According to r2SCAN, gallium-doped Hf$_{0.5}$Zr$_{0.5}$O$_{2}$ in the polar Pca2_1 phase, Ga on 6.25% of cation sites with compensating V_O on 1.56% of O sites ((111)-oriented film at 0% epitaxial strain, biaxial, one Hf$_{15}$Zr$_{15}$Ga$_{2}$O$_{63}$ special quasirandom structure, uniform switching in which polar layers become spacers and vice versa) (remark: not checked against measurements) has a barrier height for polarization switching of 41.3 meV per formula unit, a relative energy of the reversed state (initial state = 0, dopants not redistributed) of 20.0 meV per formula unit and a spontaneous polarisation along c, taken as half the switched charge of 42.6 μC/cm².
According to r2SCAN molecular dynamics, the recoil ejection of F from the surface of initially bare Si(100), with buckled dimers (p(2×2)), then modified (added HF: 0.8 per nm²) (kick along the outward normal to the F atom, which has 1 F-Si bond to the surface and is outermost, 1.18 nm² cell at 0 K, one trajectory after a recoil of 6.822 eV) has a potential energy change ΔV at 6.76 fs along the trajectory of 1.54 eV, a potential energy change ΔV at 14.83 fs along the trajectory of 3.18 eV, a potential energy change ΔV at 23.83 fs along the trajectory of 4.26 eV, a potential energy change ΔV at 35.83 fs along the trajectory of 5.07 eV and a potential energy change ΔV at 49.33 fs along the trajectory of 5.49 eV.
According to r2SCAN with HSE06 band edges, interstitial C in zinc-blende GeSi (F-43m) (in the growth that favours it most, with chemical potentials relative to the elements of -0.59 eV for C) (remark: a lower state may be missing; not checked against measurements) has an E$_{f}$(q = +1, E$_{F}$ = E$_{VBM}$) of 4.21 eV, an E$_{f}$(q = 0, E$_{F}$ = E$_{VBM}$) of 4.57 eV, an E$_{f}$(q = -1, E$_{F}$ = E$_{VBM}$) of 5.45 eV, an E$_{f}$(q = -2, E$_{F}$ = E$_{VBM}$) of 6.69 eV and an energy of defect formation with the Fermi level at the gap centre of 4.57 eV.
According to RPBE//rev-vdW-DF2, the surface reaction SiClN(C(CH$_{3}$)(NCH(CH$_{3}$)$_{2}$))(CH(CH$_{3}$)$_{2}$)(ads) → iPr-amd(ads) + SiCl(ads) on CoSi$_{2}$(111) with Si termination (iPr-amd: N,N'-diisopropylacetamidinate) (remark: not checked against measurements) has a ΔE$_{rxn}$ (species adsorbed separately) of 0.16 eV.
According to ωB97M-V/SMD//B3LYP-D4 with no outer waters, aqueous [Sb(HO2)2(OH)4]⁻ (octahedral, singlet, ligand bound by 2 O, protonated at O ×2; ligand, in any protonation state: peroxide) has an ε$_{HOMO}$ of -9.821 eV, an E(LUMO) (may correspond to a diffuse state) of 0.407 eV, a Gibbs energy of solvation in a continuum solvent of -306.4 kJ/mol and a μ (center-of-mass origin) of 7.15 D.
At the HSE06 on r2SCAN geometries level, an O atom (bonded to 2 Ga and 1 Zn; 2.85 Å from the defect) at an O vacancy holding two H (charge 0; as two H on metals; the missing O was bonded to 3 Ga; nearest metals Ga at 1.8 Å, Ga at 2.0 Å, Ga at 2.4 Å, Ga at 2.8 Å and Zn at 3.2 Å) in amorphous In-Ga-Zn oxide (In:Ga:Zn = 1:4:1) (remark: such values missed their lab check; a learned potential made the glass) shows a NQCC C_Q for ¹⁷O of 5.19 MHz.
According to r2SCAN+rVV10//rev-vdW-DF2, the bimolecular surface reaction of N(CH$_{3}$)$_{2}$ and H$_{2}$O adsorbates to HN(CH$_{3}$)$_{2}$ and OH adsorbates on the (321) face of molybdenum (remark: the same calculation in rev-vdW-DF2 missed its lab check) has a transition-state energy relative to the separately adsorbed reactants of 0.54 eV.
At the r2SCAN + a wind-force scattering model level, the vacancy-mediated Al self-diffusion jump in CuAl$_{2}$ (I4/mcm) (jump vector (0.18, -0.5, 0) in fractional coordinates, jump length 3.19 Å) (remark: this method missed its lab check) shows a wind effective valence times resistivity, K, with the current parallel to the atomic jump (negative sign for a wind force along the electron flow) of -133 μΩ·cm.
At the harmonic transition-state theory on RPBE//rev-vdW-DF2 level, CHNH$_{2}$(ads) → NH$_{2}$(ads) + CH(ads) on Ru(0001) shows a base-10 logarithm of the forward reaction rate constant in s⁻¹ at 200 °C of 5.3, a base-10 logarithm of the forward reaction rate constant in s⁻¹ at 300 °C of 6.8, a base-10 logarithm of the forward reaction rate constant in s⁻¹ at 400 °C of 7.9 and a base-10 logarithm of the per-site reverse rate constant in s⁻¹ at 300 °C and unit coverages of -0.3.
At the ωB97M-V/C-PCM//B3LYP-D4 level, HF attack on SiH(OH)$_{2}$–OSiH$_{3}$ (molecular model of hydridosilsesquioxane) in water with cleavage of the Si–O bond (plus 3 explicit H2O, etchant conc. 1 M, proceeding associatively) (remark: this method missed its lab check) shows an overall free-energy barrier ΔG‡ (25 °C, largest climb from the reactants or any earlier minimum) of 60.2 kJ/mol and a per-bond log10 TST rate (rate in s⁻¹) for 1 M etchant at T = 25 °C of 2.2.
At the scalar-relativistic Hartree-Fock level, an isolated pair of neutral Se and Ir atoms (lowest electronic state found, classical scattering by the repulsive part of the potential, by centre-of-mass energy) (remark: not checked against measurements) shows a momentum-transfer cross section at 100 eV of 4.81 Å², a momentum-transfer cross section at 300 eV of 3.16 Å², a momentum-transfer cross section at 1000 eV of 1.78 Å² and a momentum-transfer cross section at 3000 eV of 0.991 Å².
According to transition-state theory on HSE06-D3(BJ)//r2SCAN+rVV10, the reaction [C2H2N3]H* + MoCl5 → [C2H2N3]MoCl4* + HCl at a full inhibitor layer of 1,2,4-triazole (bound by triazole + OH* → C2H2N3* + H2O; 2.7 per nm²), less one molecule per cell, on a-Al$_{2}$O$_{3}$ with a surface OH coverage of 7.2 per nm² (A = 1.11 nm², P = 10 Pa) (remark: not checked against measurements; an unconfirmed saddle; one patch of a glass that a learned potential made; the slab has a lower form; with estimated vibrations) has a lg(k/s⁻¹) for the reaction starting from the adsorbed state, 400 °C of -11.6.
According to DLPNO-CCSD(T)/CBS//B3LYP-D4 plus ωB97M-V/SMD solvation with no outer waters, the ligand exchange [NbO(OH)3(H2O)2] + C5H8O2 → [NbO(C5H7O2)(OH)2(H2O)] + 2 H2O in water (ligand, in any protonation state: acetylacetonate) (remark: not checked against measurements, and ωB97M-V/SMD's mean absolute error on binding constants is 8.1 log units) has a common logarithm of the reaction equilibrium constant at 25 °C of 5.9.
According to r2SCAN on HSE06 geometries, an As substitutional on Hf in monoclinic HfO$_{2}$ (charge 0, spin 1/2, about C1 symmetry, nucleus: O with 1 As at 1.80 Å and 2 Hf at 2.16 to 2.21 Å, 1.8 Å from the atom with the most spin) (remark: this charge is never the stable one) has an e²qQ/h for ¹⁷O of -6.97 MHz and a Voronoi spin population of the atom of 0.093 electrons.
According to r2SCAN+rVV10, zinc blende Al0.75Sc0.25N with Zr on 12.5% of the cation sites and compensating vacancies on 4.17% of the cation sites (stress-free, one quasi-random Al28Sc12Zr6N48 cell) (remark: not checked against measurements) has a total energy difference with respect to the wurtzite phase of 161.0 meV per formula unit.
According to HSE06, a P vacancy in InP (charge +2, spin 1/2, about C3v symmetry, nucleus: In with 3 P at 2.51 Å, with the most spin, mean of 3 alike) (remark: this charge is never the stable one; the isotropic part lacks core polarization) has a smallest-magnitude principal component of the indium-115 hyperfine interaction of 80.2 MHz, a principal ¹¹⁵In hyperfine coupling constant of intermediate magnitude of 80.4 MHz and a principal ¹¹⁵In hyperfine coupling constant of largest magnitude of 203 MHz.
According to HSE06-D3(BJ)//r2SCAN+rVV10, the reaction Mo(CO)6 → Mo(CO)5* + CO at a full inhibitor layer of butanal (bound by butanal → C4H8O*; 0.9 per nm²) on amorphous Si$_{3}$N$_{4}$ with 4.3×10¹⁴ cm⁻² NH$_{2}$ and 4.3×10¹⁴ cm⁻² NH (1.16 nm² supercell) (remark: not checked against measurements; its edge-sharing tetrahedra may be unusually reactive; one patch of a glass that a learned potential made; the slab has a lower form) has an E$_{TS}$ − E(separated reactants) of 0.52 eV, an activation energy from the adsorbed state of 1.21 eV, a ΔE$_{TS}$ = E$_{TS}$(with inhibitor) − E$_{TS}$(without inhibitor), best site on each surface of 0.03 eV, an energy change of reaction from isolated reactants to adsorbed products of -0.17 eV and a ΔE$_{rxn}$ (separated reactants → separated products) of 0.00 eV.
According to harmonic transition-state theory on optB88-vdW//rev-vdW-DF2, the reaction (Cp)* → cyclo[CCHCHCHCH]* + H* on Rh(111) precovered with 9.9 O per nm² (surface cell area 1.01 nm²) (remark: the same calculation in rev-vdW-DF2 missed its lab check on clean surfaces' barriers; the layer rearranges into a higher form than its reference, and a lower one may exist; the search may have missed a lower arrangement of the layer) has a base-10 logarithm of the forward reaction rate constant in s⁻¹ at 200 °C of -1.6, a base-10 logarithm of the forward reaction rate constant in s⁻¹ at 300 °C of 1.1, a base-10 logarithm of the forward reaction rate constant in s⁻¹ at 400 °C of 3.0 and a base-10 logarithm of the per-site reverse rate constant in s⁻¹ at 300 °C and unit coverages of 11.2.
According to ωB97M-V/SMD//B3LYP-D4, the second transition state in the aqueous cleavage of the Si-C bond of Si(OH)3-CH2NH2 (a cluster model of a low-k film, as made or after a plasma) by HF2⁻ (3 further explicit waters, etchant at 1 mol/L, associative path; at this point: Si-C breaks and H transfer) has a Si-C Wiberg bond order (bond to the leaving group) of 0.17, an IAO-derived charge of the silicon center of 1.93 e and a net atomic charge of the leaving C from IAO population analysis of -0.70 e.
At the CCSD(T)//ωB97X-D3(BJ) level, the gas-phase ion-pair formation e⁻ + V(O)Me3 → VMe3⁺ (rearranged) + O⁻ + e⁻ (remark: not checked against measurements; some of this molecule's thresholds have a large triples correction) shows a thermodynamic energy threshold E$_{thr}$ at 0 K of 12.38 eV.
According to r2SCAN, grain-boundary B in bcc W, S3 (111)[1-10] symmetric tilt boundary (A = 0.70 nm² per solute) (remark: only its sign was checked against measurements) has a change in ideal work of separation per segregant atom, Rice-Wang thermodynamic model, segregant at its most favourable site on either fracture surface (negative if embrittling) of 1.15 eV and an areal change in separation energy caused by the solute, for the most favorable site on either fracture surface of 0.26 J/m².
According to LDA, O-deficient, In-doped monoclinic HfO$_{2}$ (P21/c), 6.25% of cation sites holding In and 1.56% of O sites empty for charge neutrality (in-plane cell vectors of the polar phase's (001) plane scaled by +2% biaxial strain, own orientation of lowest energy, one special quasi-random Hf$_{30}$In$_{2}$O$_{63}$ cell) (remark: not checked against measurements) has a direction-averaged clamped-strain static permittivity of 17.1, a clamped out-of-plane static permittivity, with the long and twofold axes both in the film plane of 19.4, a mean electronic dielectric constant of 4.92, a lowest principal static dielectric constant at constant strain of 14.4, an intermediate principal static κ at fixed strain of 17.5 and a highest principal static relative permittivity at constant strain of 19.4.
At the scalar-relativistic CCSD(T) level, an isolated system of one neutral nickel atom and one neutral zirconium atom (lowest-lying state found, central collision (b = 0), energy in the centre-of-mass frame) (remark: not checked against measurements; less sure, as one determinant describes the pair poorly) shows a minimum interatomic separation R$_{min}$ in a collision at 100 eV of 1.006 Å.
At the r2SCAN-D4//ωB97X-D3(BJ) level, the gas-phase dissociative ionization e⁻ + SnMe(OH)3 → Sn(OH)3⁺ + CH3 + 2 e⁻ (remark: not checked against measurements) shows a thermodynamic energy threshold E$_{thr}$ at 0 K of 10.75 eV.
According to r2SCAN+rVV10, HfCl4 adsorbed on a full inhibitor layer of acetic acid (bound by AcOH + OH* → C2H3O2* + H2O; 3.4 per nm²), less one molecule per cell, on a-SiO$_{2}$ with a surface OH coverage of 4.1 per nm² (1.45 nm² supercell) (remark: not checked against measurements; one patch of a glass that a learned potential made; the slab has a lower form) has a molecular adsorption energy (negative if bound) of -1.27 eV.
At the HISS level, an N DB (backed by 2 Si) near the Si(110)/nitrided SiO$_{2}$ interface (0.3 Å into the amorphous SiO2 from interface 2, total charge +1, reaction: N-H → bare N + H in a nearby bond) (remark: one path at one site in one model; a carrier stays in the bands, so the reacting atoms have another charge; not checked against measurements) shows an E$_{a}$,fwd of 3.48 eV, a backward barrier of 1.18 eV and an E$_{FS}$ − E$_{IS}$ of 2.30 eV.
According to rev-vdW-DF2//r2SCAN+rVV10, 4H-SiC(0001), with one H on each top Si atom, after adsorbing 12.2 O per nm² (0.98 nm² surface cell) (remark: a rebuilt layer, which a real surface needn't reach; on the hexagonally stacked one of this polytype's two terraces; r2SCAN+rVV10 missed its lab check on level shifts) has a vacuum level offset between the modified and unmodified surfaces (modified minus unmodified), referenced to the bulk-like region of the slab of -2.18 eV.
According to PBE0-D3(BJ)//ωB97X-D3(BJ), gaseous CuCp(C2H4) (name: (cyclopentadienyl)(ethylene)copper) (remark: not checked against measurements; the ion is at best metastable; a dipole-bound anion wouldn't show in this basis) has an adiabatic electron affinity including structural rearrangement of the anion of -0.14 eV.
According to r2SCAN+rVV10, (0001)-oriented wurtzite AlN between short-circuited silicon-terminated NiSi$_{2}$(111) electrodes (8-cation-layer film, CaF2-type NiSi$_{2}$ strained to the film lattice, abrupt monodomain model) (remark: the same calculation in HSE06 missed its lab check; the electrode is strained by up to 5.8%; an electrode reconstructed) has an n-type Schottky barrier with polarisation pointing away from the interface of 1.84 eV, a Φ$_{n}$ (P pointing toward the interface) of 2.86 eV, a hole barrier height for polarization directed away from the interface of 3.11 eV and an E$_{F}$ − E$_{V}$ at the interface that the polarisation points towards of 2.09 eV.
According to ωB97M-V//r2SCAN+rVV10, the reaction HfCl2* + F* + HCl(g) → HfCl3* + HF(g) at the added Hf atom (originally bonded to 6 F) on HfF$_{4}$(100) + 1 HfF$_{4}$ unit (1.52 nm² surface cell) (remark: not checked against measurements) has a ΔE of ligand uptake of 0.32 eV.
According to a collision-limit estimate on PBE0-D3(BJ), the gas-phase reaction PH2(tBu) → PH2 + tBu (remark: not checked against measurements) has a log₁₀ of the upper-bound high-pressure-limit rate coefficient in s⁻¹ at 200 °C of -9.2, a log₁₀ of the upper-bound high-pressure-limit rate coefficient in s⁻¹ at 300 °C of -4.2 and a log₁₀ of the upper-bound high-pressure-limit rate coefficient in s⁻¹ at 400 °C of -0.8.
At the rev-vdW-DF2 level, Ti(NH$_{2}$)Cl on N/Ti-terminated TiN(100) shows a d$_{min}$(Ti–N), adsorbate Ti to surface N of 1.88 Å, a minimum Ti(ads)-Ti(surf) bond distance of 2.90 Å, a d$_{min}$(Cl–Ti), adsorbate Cl to surface Ti of 2.69 Å, a d$_{min}$(N–Ti), adsorbate N to surface Ti of 2.24 Å, a Ti-Cl bond length of the adsorbed species of 2.32 Å and a Ti-N bond length of the adsorbed species of 2.02 Å.